Relaxed structures from a DFT study of a neutral Ga atom on Si's site in Br-covered Si(001)-2×1

They can include metastable forms and reference structures, such as a clean host or a free molecule. Learned potentials proposed many of the starting structures, and made any amorphous part.

A slab (Br16GaH32Si223, net moment 1 μB), relaxed in r2SCAN+rVV10 with the first 64 atoms held:
272
Lattice="15.3748 0 0 0 15.3748 0 0 0 32.5" pbc="T T F"
H 1.133 1.922 6
H 2.711 1.922 6
H 4.977 1.922 6
H 6.554 1.922 6
H 8.82 1.922 6
H 10.398 1.922 6
H 12.664 1.922 6
H 14.242 1.922 6
H 1.133 5.766 6
H 2.711 5.766 6
H 4.977 5.766 6
H 6.554 5.766 6
H 8.82 5.766 6
H 10.398 5.766 6
H 12.664 5.766 6
H 14.242 5.766 6
H 1.133 9.609 6
H 2.711 9.609 6
H 4.977 9.609 6
H 6.554 9.609 6
H 8.82 9.609 6
H 10.398 9.609 6
H 12.664 9.609 6
H 14.242 9.609 6
H 1.133 13.453 6
H 2.711 13.453 6
H 4.977 13.453 6
H 6.554 13.453 6
H 8.82 13.453 6
H 10.398 13.453 6
H 12.664 13.453 6
H 14.242 13.453 6
Si 0 1.922 6.968
Si 3.844 1.922 6.968
Si 7.687 1.922 6.968
Si 11.531 1.922 6.968
Si 0 5.766 6.968
Si 3.844 5.766 6.968
Si 7.687 5.766 6.968
Si 11.531 5.766 6.968
Si 0 9.609 6.968
Si 3.844 9.609 6.968
Si 7.687 9.609 6.968
Si 11.531 9.609 6.968
Si 0 13.453 6.968
Si 3.844 13.453 6.968
Si 7.687 13.453 6.968
Si 11.531 13.453 6.968
Si 0 0 8.327
Si 3.844 0 8.327
Si 7.687 0 8.327
Si 11.531 0 8.327
Si 0 3.844 8.327
Si 3.844 3.844 8.327
Si 7.687 3.844 8.327
Si 11.531 3.844 8.327
Si 0 7.687 8.327
Si 3.844 7.687 8.327
Si 7.687 7.687 8.327
Si 11.531 7.687 8.327
Si 0 11.531 8.327
Si 3.844 11.531 8.327
Si 7.687 11.531 8.327
Si 11.531 11.531 8.327
Si 1.922 0.001 9.681
Si 5.766 0 9.687
Si 9.609 0 9.682
Si 13.453 0 9.687
Si 1.922 3.844 9.682
Si 5.766 3.844 9.687
Si 9.609 3.844 9.682
Si 13.453 3.844 9.688
Si 1.922 7.688 9.682
Si 5.766 7.687 9.687
Si 9.609 7.687 9.682
Si 13.453 7.688 9.687
Si 1.922 11.53 9.681
Si 5.765 11.531 9.688
Si 9.609 11.531 9.682
Si 13.453 11.531 9.687
Si 1.922 1.922 11.038
Si 5.765 1.922 11.048
Si 9.609 1.922 11.037
Si 13.454 1.922 11.048
Si 1.922 5.766 11.037
Si 5.765 5.766 11.048
Si 9.609 5.766 11.037
Si 13.453 5.766 11.048
Si 1.922 9.609 11.038
Si 5.765 9.609 11.048
Si 9.609 9.609 11.037
Si 13.453 9.609 11.048
Si 1.922 13.453 11.035
Si 5.765 13.453 11.048
Si 9.609 13.453 11.037
Si 13.454 13.453 11.048
Si 0.007 1.922 12.402
Si 3.838 1.923 12.402
Si 7.694 1.922 12.402
Si 11.525 1.923 12.401
Si 0.007 5.765 12.401
Si 3.837 5.766 12.401
Si 7.694 5.766 12.401
Si 11.525 5.766 12.401
Si 0.006 9.609 12.402
Si 3.837 9.61 12.402
Si 7.694 9.609 12.401
Si 11.525 9.609 12.402
Si 0.008 13.452 12.4
Si 3.836 13.454 12.399
Si 7.694 13.453 12.401
Si 11.525 13.453 12.4
Si 3.831 0 13.759
Si 7.697 0 13.76
Si 11.522 0 13.76
Si 0.011 3.844 13.76
Si 3.833 3.845 13.76
Si 7.697 3.844 13.76
Si 11.522 3.844 13.76
Si 0.011 7.686 13.76
Si 3.833 7.688 13.76
Si 7.697 7.687 13.76
Si 11.522 7.688 13.76
Si 0.013 11.532 13.76
Si 3.831 11.534 13.758
Si 7.697 11.531 13.76
Si 11.522 11.532 13.76
Si 0.014 15.372 13.758
Si 1.922 0.001 15.142
Si 5.764 -0.002 15.095
Si 9.61 0.001 15.139
Si 1.922 3.845 15.141
Si 5.765 3.846 15.097
Si 9.61 3.845 15.139
Si 13.454 3.844 15.097
Si 1.922 7.687 15.141
Si 5.764 7.688 15.097
Si 9.609 7.686 15.139
Si 13.454 7.686 15.098
Si 1.922 11.531 15.142
Si 5.763 11.535 15.094
Si 9.609 11.531 15.139
Si 13.454 11.534 15.096
Si 13.456 15.371 15.094
Si 5.761 1.921 16.443
Si 13.46 1.917 16.441
Si 5.766 5.767 16.45
Si 13.453 5.765 16.45
Si 5.76 9.614 16.441
Si 13.458 9.611 16.444
Si 1.922 1.924 16.509
Si 9.61 1.923 16.508
Si 1.922 5.766 16.51
Si 9.61 5.766 16.51
Si 1.922 9.608 16.509
Si 9.609 9.608 16.508
Si 1.922 13.454 16.509
Si 5.765 13.454 16.45
Si 9.61 13.453 16.509
Si 13.454 13.452 16.451
Si 3.875 1.926 17.838
Si 7.651 1.923 17.827
Si 11.571 1.919 17.824
Si 15.344 1.925 17.837
Si 3.876 5.767 17.839
Si 7.656 5.768 17.837
Si 11.563 5.764 17.837
Si 15.344 5.766 17.839
Si 3.875 9.608 17.837
Si 7.648 9.614 17.825
Si 11.568 9.609 17.828
Si 15.344 9.608 17.838
Si 3.875 13.454 17.84
Si 7.658 13.455 17.838
Si 11.561 13.452 17.838
Si 15.345 13.454 17.84
Si 3.891 0.004 19.197
Si 7.642 0.007 19.198
Si 11.578 0.004 19.198
Si 15.329 0.003 19.196
Si 3.896 3.846 19.2
Si 7.645 3.841 19.195
Si 11.578 3.834 19.192
Si 15.325 3.845 19.2
Si 3.894 7.688 19.2
Si 7.642 7.698 19.193
Si 11.575 7.69 19.197
Si 15.324 7.687 19.2
Si 3.891 11.53 19.197
Si 7.642 11.529 19.198
Si 11.577 11.525 19.199
Si 15.329 11.53 19.197
Si 9.613 3.835 20.43
Si 9.606 7.702 20.433
Si 1.922 0.003 20.46
Si 9.61 0.006 20.46
Si 1.923 3.845 20.456
Si 1.922 7.688 20.456
Si 1.922 11.531 20.46
Si 9.609 11.531 20.46
Si 5.766 0.007 20.648
Si 13.454 0.005 20.648
Si 5.766 11.529 20.648
Si 13.453 11.527 20.648
Si 5.772 3.854 20.652
Si 13.449 3.852 20.652
Si 5.77 7.683 20.652
Si 13.448 7.68 20.653
Si 1.923 1.925 21.787
Si 9.611 1.937 21.79
Si 1.922 5.767 21.781
Ga 9.61 5.765 21.83
Si 1.922 9.608 21.786
Si 9.609 9.599 21.791
Si 1.922 13.454 21.785
Si 9.61 13.456 21.787
Si 5.773 1.93 22.042
Si 13.449 1.928 22.043
Si 5.772 9.607 22.043
Si 13.447 9.604 22.043
Si 5.766 13.456 22.035
Si 13.454 13.453 22.036
Si 5.764 5.769 22.065
Si 13.456 5.765 22.065
Si 0.096 1.926 23.275
Si 3.75 1.926 23.275
Si 7.791 1.945 23.284
Si 11.431 1.943 23.285
Si 0.108 5.766 23.269
Si 3.737 5.767 23.269
Si 7.747 5.773 23.325
Si 11.473 5.766 23.324
Si 0.095 9.608 23.275
Si 3.749 9.609 23.275
Si 7.789 9.594 23.287
Si 11.429 9.592 23.285
Si 0.097 13.454 23.276
Si 3.748 13.455 23.275
Si 7.784 13.457 23.273
Si 11.436 13.455 23.273
Si 0.717 0.003 24.485
Si 3.13 0.004 24.484
Si 8.404 0.01 24.481
Si 10.818 0.007 24.481
Si 0.718 3.846 24.487
Si 3.128 3.847 24.486
Si 8.399 3.868 24.522
Si 10.825 3.864 24.525
Si 0.717 7.687 24.486
Si 3.127 7.687 24.486
Si 8.396 7.673 24.527
Si 10.822 7.669 24.524
Si 0.716 11.53 24.484
Si 3.128 11.531 24.484
Si 8.402 11.531 24.482
Si 10.816 11.527 24.481
Br 3.865 0 26.579
Br 15.359 0.003 26.581
Br 3.873 3.849 26.577
Br 7.687 3.801 26.63
Br 11.532 3.793 26.634
Br 15.349 3.849 26.578
Br 3.873 7.683 26.576
Br 7.689 7.745 26.636
Br 11.534 7.739 26.632
Br 15.348 7.686 26.578
Br 3.863 11.532 26.58
Br 11.549 11.548 26.577
Br 15.356 11.533 26.58
Br 7.67 11.554 26.578
Br 7.673 15.365 26.577
Br 11.551 15.361 26.576

A slab (Br16GaH32Si223, net moment 0.4 μB), relaxed in r2SCAN+rVV10 with the first 64 atoms held:
272
Lattice="15.3748 0 0 0 15.3748 0 0 0 32.5" pbc="T T F"
H 1.133 1.922 6
H 2.711 1.922 6
H 4.977 1.922 6
H 6.554 1.922 6
H 8.82 1.922 6
H 10.398 1.922 6
H 12.664 1.922 6
H 14.242 1.922 6
H 1.133 5.766 6
H 2.711 5.766 6
H 4.977 5.766 6
H 6.554 5.766 6
H 8.82 5.766 6
H 10.398 5.766 6
H 12.664 5.766 6
H 14.242 5.766 6
H 1.133 9.609 6
H 2.711 9.609 6
H 4.977 9.609 6
H 6.554 9.609 6
H 8.82 9.609 6
H 10.398 9.609 6
H 12.664 9.609 6
H 14.242 9.609 6
H 1.133 13.453 6
H 2.711 13.453 6
H 4.977 13.453 6
H 6.554 13.453 6
H 8.82 13.453 6
H 10.398 13.453 6
H 12.664 13.453 6
H 14.242 13.453 6
Si 0 1.922 6.968
Si 3.844 1.922 6.968
Si 7.687 1.922 6.968
Si 11.531 1.922 6.968
Si 0 5.766 6.968
Si 3.844 5.766 6.968
Si 7.687 5.766 6.968
Si 11.531 5.766 6.968
Si 0 9.609 6.968
Si 3.844 9.609 6.968
Si 7.687 9.609 6.968
Si 11.531 9.609 6.968
Si 0 13.453 6.968
Si 3.844 13.453 6.968
Si 7.687 13.453 6.968
Si 11.531 13.453 6.968
Si 0 0 8.327
Si 3.844 0 8.327
Si 7.687 0 8.327
Si 11.531 0 8.327
Si 0 3.844 8.327
Si 3.844 3.844 8.327
Si 7.687 3.844 8.327
Si 11.531 3.844 8.327
Si 0 7.687 8.327
Si 3.844 7.687 8.327
Si 7.687 7.687 8.327
Si 11.531 7.687 8.327
Si 0 11.531 8.327
Si 3.844 11.531 8.327
Si 7.687 11.531 8.327
Si 11.531 11.531 8.327
Si 1.922 0 9.682
Si 5.766 0 9.688
Si 9.609 0 9.682
Si 13.453 0 9.685
Si 1.922 3.844 9.682
Si 5.765 3.844 9.688
Si 9.609 3.844 9.682
Si 13.453 3.844 9.687
Si 1.922 7.687 9.682
Si 5.766 7.688 9.688
Si 9.609 7.688 9.682
Si 13.453 7.687 9.687
Si 1.922 11.531 9.682
Si 5.766 11.531 9.688
Si 9.609 11.531 9.682
Si 13.453 11.531 9.687
Si 1.922 1.922 11.038
Si 5.765 1.922 11.048
Si 9.608 1.922 11.038
Si 13.453 1.92 11.045
Si 1.922 5.765 11.038
Si 5.766 5.766 11.048
Si 9.609 5.766 11.038
Si 13.453 5.766 11.048
Si 1.922 9.609 11.038
Si 5.766 9.609 11.048
Si 9.609 9.609 11.038
Si 13.453 9.609 11.047
Si 1.923 13.453 11.038
Si 5.766 13.453 11.048
Si 9.609 13.453 11.038
Si 13.453 13.455 11.045
Si 0.005 1.919 12.399
Si 3.838 1.923 12.403
Si 7.692 1.922 12.403
Si 11.526 1.92 12.399
Si 0.006 5.765 12.401
Si 3.838 5.767 12.403
Si 7.693 5.766 12.403
Si 11.525 5.766 12.402
Si 0.006 9.609 12.402
Si 3.838 9.609 12.403
Si 7.693 9.608 12.403
Si 11.526 9.61 12.402
Si 0.005 13.455 12.399
Si 3.839 13.453 12.403
Si 7.692 13.452 12.403
Si 11.527 13.456 12.399
Si 0.01 0 13.761
Si 3.834 0.001 13.762
Si 7.696 0 13.762
Si 11.521 0 13.761
Si 0.006 3.84 13.756
Si 3.835 3.845 13.761
Si 7.696 3.844 13.762
Si 11.524 3.841 13.755
Si 0.01 7.687 13.76
Si 3.835 7.688 13.762
Si 7.697 7.687 13.762
Si 11.522 7.688 13.76
Si 0.007 11.533 13.755
Si 3.835 11.531 13.762
Si 7.696 11.53 13.761
Si 11.525 11.535 13.756
Si 1.923 0 15.141
Si 5.765 0 15.102
Si 9.608 0 15.141
Si 13.453 0 15.099
Si 1.917 3.84 15.132
Si 5.765 3.849 15.103
Si 9.614 3.84 15.132
Si 13.452 3.843 15.098
Si 1.921 7.687 15.14
Si 5.766 7.687 15.103
Si 9.61 7.688 15.14
Si 13.453 7.687 15.1
Si 1.917 11.534 15.132
Si 5.766 11.526 15.103
Si 9.614 11.535 15.132
Si 13.454 11.531 15.098
Si 13.453 1.922 16.449
Si 13.453 5.765 16.45
Si 13.453 9.61 16.45
Si 13.453 13.452 16.449
Si 1.923 1.924 16.506
Si 5.765 1.924 16.451
Si 9.608 1.923 16.506
Si 1.918 5.758 16.498
Si 5.766 5.769 16.458
Si 9.614 5.758 16.498
Si 1.917 9.617 16.498
Si 5.766 9.606 16.458
Si 9.614 9.617 16.498
Si 1.922 13.452 16.506
Si 5.765 13.451 16.451
Si 9.608 13.451 16.506
Si 3.874 1.927 17.839
Si 7.657 1.927 17.839
Si 11.56 1.923 17.835
Si 15.345 1.924 17.835
Si 3.86 5.775 17.83
Si 7.671 5.774 17.83
Si 11.56 5.767 17.835
Si 15.345 5.768 17.835
Si 3.86 9.6 17.83
Si 7.672 9.6 17.83
Si 11.561 9.607 17.835
Si 15.346 9.607 17.835
Si 3.874 13.448 17.839
Si 7.657 13.448 17.839
Si 11.561 13.45 17.835
Si 15.345 13.451 17.835
Si 3.889 0 19.194
Si 7.642 0 19.194
Si 11.574 -0.001 19.191
Si 15.331 0.001 19.191
Si 11.576 3.845 19.194
Si 15.331 3.846 19.194
Si 3.893 3.853 19.196
Si 7.639 3.853 19.196
Si 3.872 7.688 19.187
Si 7.658 7.687 19.187
Si 11.583 7.687 19.201
Si 15.323 7.688 19.201
Si 3.892 11.522 19.196
Si 7.638 11.522 19.196
Si 11.574 11.528 19.194
Si 15.33 11.529 19.194
Si 1.918 7.688 20.445
Si 9.613 7.686 20.445
Si 1.921 0.001 20.459
Si 9.609 -0.001 20.459
Si 1.923 3.849 20.458
Si 9.607 3.848 20.458
Si 1.924 11.527 20.458
Si 9.607 11.526 20.458
Si 5.765 0 20.643
Si 13.453 0 20.636
Si 13.453 3.846 20.642
Ga 5.766 7.688 20.648
Si 13.453 7.687 20.642
Si 13.453 11.528 20.642
Si 5.766 3.848 20.654
Si 5.765 11.526 20.654
Si 1.921 1.925 21.785
Si 9.611 1.923 21.784
Si 1.93 5.77 21.788
Si 9.602 5.768 21.788
Si 1.928 9.606 21.788
Si 9.6 9.604 21.788
Si 9.609 13.449 21.785
Si 1.92 13.451 21.784
Si 5.766 1.92 22.035
Si 13.453 1.92 22.029
Si 13.453 5.767 22.037
Si 13.452 9.607 22.037
Si 5.765 13.455 22.035
Si 13.452 13.454 22.029
Si 5.766 5.745 22.068
Si 5.764 9.63 22.068
Si 0.092 1.922 23.272
Si 3.746 1.927 23.274
Si 7.786 1.927 23.274
Si 11.439 1.922 23.272
Si 0.099 5.765 23.273
Si 3.753 5.75 23.286
Si 7.779 5.751 23.286
Si 11.433 5.764 23.273
Si 0.098 9.61 23.274
Si 3.752 9.624 23.286
Si 7.778 9.623 23.286
Si 11.432 9.609 23.273
Si 3.745 13.448 23.274
Si 7.784 13.448 23.274
Si 0.091 13.453 23.272
Si 11.438 13.452 23.271
Si 0.711 0 24.481
Si 3.123 0 24.479
Si 8.407 0 24.479
Si 10.82 0 24.481
Si 0.701 3.84 24.49
Si 3.108 3.839 24.5
Si 8.424 3.839 24.5
Si 10.831 3.84 24.491
Si 0.717 7.687 24.485
Si 3.13 7.687 24.484
Si 8.401 7.687 24.484
Si 10.814 7.687 24.484
Si 0.699 11.534 24.49
Si 3.106 11.535 24.499
Si 8.422 11.535 24.5
Si 10.829 11.534 24.49
Br 3.859 0 26.574
Br 7.674 0.001 26.575
Br 15.357 0.001 26.579
Br 3.846 3.827 26.595
Br 7.683 3.831 26.594
Br 11.569 3.839 26.585
Br 15.338 3.842 26.585
Br 3.858 7.688 26.584
Br 7.675 7.688 26.585
Br 11.552 7.686 26.58
Br 15.355 7.688 26.58
Br 3.846 11.542 26.594
Br 7.683 11.545 26.595
Br 11.568 11.533 26.584
Br 15.336 11.537 26.585
Br 11.551 15.373 26.578

A slab (Br16GaH32Si223, net moment 0.9 μB), relaxed in r2SCAN+rVV10 with the first 64 atoms held:
272
Lattice="15.3748 0 0 0 15.3748 0 0 0 32.5" pbc="T T F"
H 1.133 1.922 6
H 2.711 1.922 6
H 4.977 1.922 6
H 6.554 1.922 6
H 8.82 1.922 6
H 10.398 1.922 6
H 12.664 1.922 6
H 14.242 1.922 6
H 1.133 5.766 6
H 2.711 5.766 6
H 4.977 5.766 6
H 6.554 5.766 6
H 8.82 5.766 6
H 10.398 5.766 6
H 12.664 5.766 6
H 14.242 5.766 6
H 1.133 9.609 6
H 2.711 9.609 6
H 4.977 9.609 6
H 6.554 9.609 6
H 8.82 9.609 6
H 10.398 9.609 6
H 12.664 9.609 6
H 14.242 9.609 6
H 1.133 13.453 6
H 2.711 13.453 6
H 4.977 13.453 6
H 6.554 13.453 6
H 8.82 13.453 6
H 10.398 13.453 6
H 12.664 13.453 6
H 14.242 13.453 6
Si 0 1.922 6.968
Si 3.844 1.922 6.968
Si 7.687 1.922 6.968
Si 11.531 1.922 6.968
Si 0 5.766 6.968
Si 3.844 5.766 6.968
Si 7.687 5.766 6.968
Si 11.531 5.766 6.968
Si 0 9.609 6.968
Si 3.844 9.609 6.968
Si 7.687 9.609 6.968
Si 11.531 9.609 6.968
Si 0 13.453 6.968
Si 3.844 13.453 6.968
Si 7.687 13.453 6.968
Si 11.531 13.453 6.968
Si 0 0 8.327
Si 3.844 0 8.327
Si 7.687 0 8.327
Si 11.531 0 8.327
Si 0 3.844 8.327
Si 3.844 3.844 8.327
Si 7.687 3.844 8.327
Si 11.531 3.844 8.327
Si 0 7.687 8.327
Si 3.844 7.687 8.327
Si 7.687 7.687 8.327
Si 11.531 7.687 8.327
Si 0 11.531 8.327
Si 3.844 11.531 8.327
Si 7.687 11.531 8.327
Si 11.531 11.531 8.327
Si 1.922 0 9.68
Si 5.766 0 9.688
Si 9.609 0 9.682
Si 13.452 0 9.688
Si 1.922 3.844 9.682
Si 5.765 3.844 9.688
Si 9.609 3.844 9.682
Si 13.453 3.844 9.688
Si 1.922 7.687 9.682
Si 5.766 7.687 9.688
Si 9.609 7.687 9.682
Si 13.453 7.688 9.688
Si 1.922 11.531 9.682
Si 5.766 11.53 9.688
Si 9.609 11.531 9.682
Si 13.453 11.531 9.688
Si 1.922 1.921 11.035
Si 5.766 1.922 11.048
Si 9.609 1.922 11.037
Si 13.452 1.922 11.049
Si 1.922 5.766 11.038
Si 5.766 5.765 11.049
Si 9.609 5.766 11.038
Si 13.452 5.766 11.049
Si 1.922 9.609 11.038
Si 5.766 9.609 11.049
Si 9.609 9.609 11.038
Si 13.452 9.609 11.049
Si 1.922 13.454 11.035
Si 5.767 13.452 11.048
Si 9.609 13.453 11.037
Si 13.452 13.453 11.048
Si 0.006 1.92 12.399
Si 3.837 1.921 12.399
Si 7.695 1.922 12.403
Si 11.523 1.924 12.403
Si 0.006 5.766 12.402
Si 3.837 5.766 12.402
Si 7.694 5.766 12.403
Si 11.524 5.767 12.403
Si 0.006 9.608 12.402
Si 3.838 9.609 12.402
Si 7.695 9.608 12.403
Si 11.525 9.609 12.403
Si 0.007 13.454 12.399
Si 3.837 13.455 12.399
Si 7.695 13.451 12.403
Si 11.524 13.452 12.403
Si 0.01 0 13.759
Si 3.833 0 13.759
Si 7.698 -0.001 13.76
Si 11.52 0.001 13.76
Si 0.012 3.841 13.757
Si 3.831 3.842 13.756
Si 7.699 3.844 13.762
Si 11.519 3.846 13.762
Si 0.009 7.687 13.762
Si 3.834 7.688 13.762
Si 7.698 7.687 13.763
Si 11.52 7.688 13.763
Si 0.013 11.533 13.756
Si 3.831 11.533 13.757
Si 7.699 11.529 13.762
Si 11.52 11.53 13.762
Si 1.922 0 15.139
Si 5.766 0 15.097
Si 9.609 0 15.141
Si 13.453 0 15.097
Si 1.921 3.843 15.139
Si 5.762 3.84 15.093
Si 13.455 3.841 15.093
Si 9.609 3.85 15.146
Si 1.922 7.687 15.141
Si 5.767 7.687 15.101
Si 9.609 7.687 15.145
Si 13.452 7.688 15.101
Si 1.922 11.532 15.139
Si 5.763 11.534 15.093
Si 9.61 11.524 15.146
Si 13.457 11.534 15.092
Si 5.765 1.922 16.446
Si 13.453 1.922 16.446
Si 5.762 5.758 16.443
Si 13.456 5.759 16.443
Si 5.762 9.616 16.443
Si 13.456 9.616 16.443
Si 5.765 13.453 16.446
Si 13.453 13.453 16.446
Si 1.922 1.921 16.506
Si 9.609 1.924 16.507
Si 1.921 5.764 16.507
Si 9.609 5.771 16.52
Si 1.922 9.61 16.507
Si 9.609 9.604 16.52
Si 1.922 13.454 16.506
Si 9.609 13.451 16.507
Si 3.874 1.922 17.835
Si 7.655 1.925 17.835
Si 11.562 1.924 17.836
Si 15.343 1.922 17.835
Si 3.874 5.766 17.835
Si 7.645 5.774 17.837
Si 11.572 5.774 17.838
Si 15.343 5.766 17.835
Si 3.875 9.608 17.835
Si 7.646 9.601 17.838
Si 11.573 9.601 17.837
Si 15.344 9.608 17.835
Si 11.563 13.45 17.835
Si 3.875 13.453 17.835
Si 7.656 13.451 17.836
Si 15.344 13.453 17.835
Si 3.89 0 19.194
Si 7.641 0.001 19.192
Si 11.577 -0.001 19.192
Si 15.328 0 19.194
Si 3.889 3.843 19.193
Si 7.644 3.847 19.195
Si 11.575 3.846 19.195
Si 15.329 3.843 19.193
Si 3.88 7.687 19.197
Si 7.608 7.688 19.195
Si 11.61 7.687 19.195
Si 15.338 7.687 19.197
Si 3.889 11.531 19.193
Si 7.643 11.528 19.195
Si 11.575 11.527 19.195
Si 15.329 11.531 19.193
Ga 9.609 7.686 20.448
Si 1.922 0 20.457
Si 9.609 0 20.453
Si 1.922 3.844 20.456
Si 9.609 3.834 20.464
Si 1.922 7.687 20.454
Si 1.922 11.53 20.456
Si 9.609 11.54 20.463
Si 5.767 0 20.644
Si 13.451 0 20.644
Si 5.765 3.845 20.642
Si 13.452 3.845 20.642
Si 5.749 7.687 20.636
Si 13.469 7.687 20.635
Si 5.766 11.53 20.642
Si 13.453 11.53 20.642
Si 1.922 1.922 21.783
Si 9.609 1.911 21.787
Si 9.609 5.729 21.803
Si 1.922 5.766 21.782
Si 1.921 9.608 21.783
Si 9.608 9.645 21.802
Si 1.921 13.452 21.783
Si 9.609 13.463 21.787
Si 5.767 1.924 22.036
Si 13.451 1.922 22.036
Si 5.768 5.766 22.036
Si 13.45 5.765 22.036
Si 5.768 9.609 22.036
Si 13.45 9.608 22.035
Si 5.767 13.452 22.036
Si 13.451 13.451 22.036
Si 0.096 1.922 23.273
Si 3.747 1.922 23.273
Si 7.785 1.926 23.276
Si 11.433 1.926 23.277
Si 7.784 5.75 23.28
Si 11.434 5.749 23.281
Si 0.096 5.765 23.27
Si 3.748 5.764 23.27
Si 0.095 9.61 23.27
Si 3.748 9.61 23.27
Si 7.783 9.625 23.281
Si 11.434 9.624 23.28
Si 7.785 13.448 23.276
Si 11.433 13.448 23.276
Si 0.096 13.452 23.273
Si 3.747 13.452 23.273
Si 0.715 0 24.482
Si 3.128 0 24.482
Si 8.401 0 24.483
Si 10.817 -0.001 24.483
Si 0.715 3.845 24.482
Si 3.128 3.845 24.483
Si 8.4 3.842 24.508
Si 10.819 3.842 24.508
Si 0.715 7.687 24.48
Si 3.128 7.687 24.48
Si 8.402 7.687 24.469
Si 10.816 7.686 24.469
Si 0.716 11.53 24.483
Si 3.128 11.53 24.482
Si 8.399 11.532 24.508
Si 10.818 11.531 24.507
Br 3.862 0 26.578
Br 7.671 -0.001 26.58
Br 11.548 -0.001 26.58
Br 15.356 0 26.578
Br 3.863 3.842 26.578
Br 7.672 3.809 26.607
Br 11.545 3.809 26.608
Br 15.354 3.845 26.577
Br 3.864 7.688 26.575
Br 7.678 7.687 26.571
Br 11.541 7.687 26.571
Br 15.355 7.687 26.575
Br 3.864 11.529 26.577
Br 15.355 11.532 26.578
Br 7.673 11.564 26.608
Br 11.546 11.564 26.606
